DFT results

When the band of the antisymmetric C-H stretch of CH3 bonded to O (2 modes per cell) at the reacting site after the step O-H* + SiMe3(OMe) → O-SiMe2(OMe)* + CH4 on amorphous SiO2 with 4.1 OH per nm² (1.5 nm² cell) is calculated with rev-vdW-DF2 (remark: not checked against measurements; one small patch, and a learned potential made the glass; the product may have lower forms), the infrared intensity (per cell, field normal to the surface) is 14 km/mol.
We ran PBEsol on the band of the antisymmetric N-H stretch of NH2 bonded to Hf (3 modes per cell) at the reacting site before the step N-H* + N-Hf(NH2)3* → (N)2Hf(NH2)2* + NH3 (earlier: HfCl4 binds at N-H and loses Cl as HCl, then NH3 replaces the grafted group's Cl with NH2, releasing HCl (three times)) on β-Si₃N₄(0001) with 6.0 NH₂/nm² and 6.0 NH/nm² (1.5 nm² cell) (remark: not checked against measurements) and found that its infrared intensity (per cell, field normal to the surface) is 0.2 km/mol.